Simulation summary

Within HSE06, O-vacancy defect near the interface of an amorphous Al₂O₃ film on amorphous SiO₂ (1.7 Å into the amorphous SiO2 from interface 1) (remark: one site in one model; shallow levels aren't counted) is found to have an energetically favored charge state with the Fermi level at the top of the valence band of amorphous Al₂O₃ of 2 e and a stable charge state at the CBM of amorphous Al₂O₃ of 0.00 e.